Calculated properties

r²SCAN gives Br4Cs5H (C2/m) a me* of 0.90 m_e.